DFT results

Calculations on BaMn2Sn2 in I4/mmm, No. 139 with HISS yield an average volume per atom of 28 Å³/atom.